Computed values

rock-salt magnesia, substitutional Ti on the Mg site, charge state +2, free-carrier scattering neglected, defect concentration 1 × 10²⁰ cm⁻³
functional: HSE06 (partly with r2SCAN force constants) + T-matrix and Boltzmann transport
remark: the same calculation in r2SCAN missed its lab check on dopants that give free carriers; the defect's scattering is probably a little low
lattice thermal conductivity κL at 200 K: 68.7 W/m-K
lattice thermal conductivity κL at 400 K: 33.6 W/m-K
lattice thermal conductivity κL at 600 K: 21.9 W/m-K

hydrogenated amorphous silicon nitride (SiN:H) with 20% H (modelled as Si44N62H26), one CO2 molecule, at one cell's lowest site, centred 2.11 Å from the nearest atom of the undisturbed glass, closest contact O to H 2.07 Å, at rest
functional: r2SCAN+rVV10
remark: the glass is a bond-switching model; for the intact gas, which may also react with the glass
harmonic wavenumber ν̃ of the 7th highest guest mode in a rigid glass matrix: 150 cm^-1
harmonic wavenumber ν̃ of the 8th highest guest mode in a rigid glass matrix: 120 cm^-1
harmonic wavenumber ν̃ of the 9th highest guest mode in a rigid glass matrix: 110 cm^-1

an extra K atom in amorphous La2O3, charge +1, mean over cells
functional: r2SCAN
remark: not checked against measurements; a learned potential made the glass; a lower path may be missing; a saddle is unconfirmed
energy barrier to migrate 10 Å from the most stable site: 3.09 eV

the reaction cyclo[CH(SiCl3)CHCHCHCH]* → cyclo[CH(SiCl2)CHCHCHCH]* + Cl* on Si-terminated C54-TiSi2(111)
functional: harmonic transition-state theory on RPBE//rev-vdW-DF2
common logarithm of the rate constant of the back reaction in s⁻¹ per site, at 300 °C and unit coverages: 3.8
log₁₀ of the surface reaction probability per collision from the gas phase at 300 °C: -16.9

clean p(2×2)-reconstructed Si0.5Ge0.5(100) surface with asymmetric dimers, surface Ge atom (bonded to 3 Si, and to Al of the adsorbate; 0.3 Å below the adsorbate-free surface's top heavy atom) beside reacted AlEt3 (split into C4H10Al (on Ge) and C2H5 (on Si)), at a coverage of 0.82/nm²
functional: PBEsol ΔSCF on r2SCAN+rVV10 geometries
remark: its lab check passed, but had no case like this; one random arrangement of the alloy; a 3p hole stands in for the 3d one; other products may be lower
EB(Ge 3d5/2) (adsorbate-free surface E_vac = 0, calibrated to one experimental line): 33.76 eV
ΔEB(Ge 3d5/2) relative to the substrate line: -0.17 eV

bare amorphous InGaZnO4, F atom (bonded to Si) of intact adsorbed SiF4, coverage 0.86 per nm²
functional: r2SCAN ΔSCF on r2SCAN+rVV10 geometries
remark: its lab check passed, but had no case like this; one small patch, and a learned potential made the glass
EB(F 1s) (adsorbate-free surface E_vac = 0, calibrated to one experimental line): 690.95 eV

amorphous oxide with a metal composition of In:Ga:Zn = 2:1:3, Zn atom (bonded to 4 O; 3.48 Å from the defect) (the lower in coupling of 2 such) at an O vacancy (charge 0; the missing O was bonded to 2 In and 1 Zn; nearest metals Zn at 1.7 Å, In at 1.9 Å, In at 2.1 Å, In at 3.3 Å and Zn at 3.5 Å)
functional: LAK on r2SCAN geometries
remark: such values missed their lab check; a learned potential made the glass; it may ionize in a larger cell
⁶⁷Zn NQCC (C_Q): -15.0 MHz

a-Ta2O5 (4.7 OH/nm²), H2O adsorbed on a full inhibitor layer of (dimethylamino)trimethylsilane (bound by SiMe3(NMe2) + H* → SiC3H9* + C2H7N; 3.9 per nm²), 1.27 nm² supercell
functional: optB88-vdW//r2SCAN+rVV10
remark: r2SCAN+rVV10 missed its lab check on layers' densities and losses; one patch of a glass that a learned potential made; the slab has a lower form
non-dissociative adsorption energy (negative if bound): -0.74 eV

orthorhombic V3GeC in Cmcm, #63, crystal structure from r2SCAN, cell edges a, c, b in order of increasing length
functional: HSE06 + Boltzmann transport with a constant mean free path
remark: the same calculation in r2SCAN missed its lab check; so anisotropic that a polycrystal's value can lie far from the mean
apparent carrier concentration from the magnitude of the mean Hall coefficient at 295 K: 1.91 ×10²² cm⁻³
Hall mobility per nm of mean free path at 295 K: 2.08 cm2/V·s

gas-phase ion-pair formation e⁻ + P(tBu)Cl2 → P(tBu)Cl⁺ + Cl⁻ + e⁻
functional: PBE0-D3(BJ)//ωB97X-D3(BJ)
remark: not checked against measurements
0 K thermochemical limit for the reaction: 7.69 eV

3C-SiC (F-43m) with Bi on 1.56% of the Si sites (7.6×10²⁰ cm⁻³), periodic array of neutral dopants, at the undoped r2SCAN lattice, no spin-orbit coupling
functional: TASK on r2SCAN geometries
remark: not checked against measurements
rigid-band EF − E_CBM of the pure host at equal electron concentration: 0.450 eV
rigid-band density of states at the Fermi level of the undoped host at the same electron concentration: 2.7e+21 per eV per cm³

H-terminated Si(110) (one H per surface Si atom), etch step (*Si)(*SiH)2SiH + HF(g) + H2O(g) → (*Si)(*SiH)2SiF + H2(g) + H2O(g) (HF replacing H, with H2O as the proton's relay), 1.25 nm² surface cell
functional: r2SCAN+rVV10
ν_imag(TS) (lower bound): 509 cm^-1

SiH3* dissociation to SiH2* + H* at the (321) surface of molybdenum
functional: RPBE//rev-vdW-DF2
intrinsic activation energy of the surface step, from the adsorbed reactant: 0.09 eV

dissociative ionization of gas-phase SnCl(NH2)3 by electron impact to give Sn(NH2)3⁺ + Cl + 2e⁻
functional: PBE0-D3(BJ)//ωB97X-D3(BJ)
remark: not checked against measurements; a structure keeps a stray imaginary mode
0 K thermochemical limit for the reaction: 10.47 eV

antiparallel PtSe2/HfS2 heterobilayer with AbC BaC stacking (PtSe2 on top), site letters run upward, cations lowercase and anions uppercase, layers constrained to equal in-plane lattice constants
functional: HSE06 on r2SCAN+rVV10 geometries
remark: not checked against measurements
calculated energy band gap: 1.0 eV

cubic metallic rhodium in Fm-3m, #225, Zr on Rh's site at the 1/2⟨110⟩ 60° dislocation, Burgers vector b = 1/2⟨110⟩, ξ = ⟨110⟩, glide on (111), linear defect density of 1 per 8.0 Å
functional: r2SCAN on PBEsol geometries
remark: this method missed its lab check in other metals
binding energy to the dislocation (positive = attractive): 0.76 eV

β-Si3N4(10-10) with 4.5 NH2 and 4.5 NH per nm², band of the bend of NH bonded to two Si (mixed with the antisymmetric Si-N stretch of NH bonded to two Si; 6 modes per cell), 1.3 nm² cell
functional: HSE06-D3(BJ)
remark: such values missed their lab check in r2SCAN+rVV10
ω_harm (intensity-weighted mean): 1178 cm^-1

amorphous In-Zn oxide (In:Zn = 2:1), Zn atom (neighbours O at 1.93, 1.94 and 2.02 Å; H at 1.56 Å; nearest metal Zn at 2.75 Å; 1.56 Å from the defect) at an O vacancy holding one H (charge -1; as H on metal; the missing O was bonded to 3 In and 1 Zn; nearest metals In at 1.8 Å, In at 2.0 Å, Zn at 2.1 Å, In at 3.2 Å and In at 3.4 Å)
functional: LAK ΔSCF on r2SCAN geometries
remark: not checked against measurements; a learned potential made the glass; it may ionize in a larger cell; metals trap two of the electrons, and in HSE06 such forms are almost never as stable as charge +1; includes a lasting rearrangement of the glass; without the cell's charged background, about 0.2 eV higher per unit of positive charge
zinc 2p core-level binding energy minus its mean value in the film without defects: 0.29 eV

scission of surface-bound Ir(PF3)4 into surface-bound Ir(PF3)3 and PF3 on the Al/Ir termination of IrAl(110)
functional: harmonic transition-state theory on rev-vdW-DF2
remark: this method missed its lab check on barriers; the saddle is mainly another motion than the bond's breaking
log10 of the forward rate constant in s⁻¹ at 200 °C: 11.2
log10 of the forward rate constant in s⁻¹ at 300 °C: 11.4
log10 of the forward rate constant in s⁻¹ at 400 °C: 11.5
common logarithm of the rate constant of the back reaction in s⁻¹ per site, at 300 °C and unit coverages: -8.6

gaseous AlCl2(NHtBu), name: (tert-butylamido)dichloroaluminium
functional: ωB97M-V//ωB97X-D3(BJ)
weight of Al-centered 3s orbitals in the relaxed anion's excess-electron orbital: 34 %
weight of Al-centered 3p orbitals in the relaxed anion's excess-electron orbital: 32 %
weight of Cl-centered 3p orbitals in the relaxed anion's excess-electron orbital: 15 %
weight of N-centered 2p orbitals in the relaxed anion's excess-electron orbital: 5 %
fraction of the relaxed anion's excess-electron orbital outside the occupied free-atom shells: 9 %
excess-electron orbital RMS radius (optimised anion): 2.1 Å

clean molybdenum (110) versus OH-terminated amorphous SiO2 (4.1 OH/nm²), initial uptake of MoCl5 with no inhibitor, under 10 Pa of precursor
functional: transition-state theory on optB88-vdW//r2SCAN+rVV10 (no better than guessing on published processes)
remark: r2SCAN+rVV10 missed its lab check on sticking probabilities; first steps on ideal surfaces, not a film's selectivity; one patch of a glass that a learned potential made; the slab has a lower form; this approach missed its lab check on selectivity; uptake on Mo(110) may be too high; uptake on SiO2 may be too low
log10 uptake rate on Mo(110) minus log10 uptake rate on SiO2 at 250 °C: 0.0
log10 uptake rate on Mo(110) minus log10 uptake rate on SiO2 at 400 °C: 0.4
log10 uptake rate on Mo(110) minus log10 uptake rate on SiO2 at 550 °C: 1.0

α-quartz silicon dioxide, complex formed by substitutional Ge on the Si site and H in an interstitial position, charge 0, spin 1/2, about C1 symmetry, nucleus: Ge with 3 O at 1.74 to 1.80 Å, part of the defect and with the most spin
functional: HSE06
remark: this charge is never the stable one; the isotropic part lacks core polarization
⁷³Ge isotropic HF parameter a: -728 MHz
⁷³Ge anisotropic hf coupling A_aniso (A∥ = A_iso + 2A_aniso): -21.6 MHz

Cl⁺ elimination from InFCl⁺ in vacuum to yield InF
functional: ωB97M-V//ωB97X-D3(BJ)
remark: not checked against measurements
dissociation energy D_0: 6.23 eV

bare amorphous Al2O3, reaction AlCl3(CO)* + CO(g) → AlCl3(CO)2* at a top Al atom (originally bonded to 3 O), 1.11 nm² cell
functional: RPBE//r2SCAN+rVV10
remark: not checked against measurements; a state may be metastable; one patch of a glass that a learned potential made
reaction energy of the ligand's uptake: 0.21 eV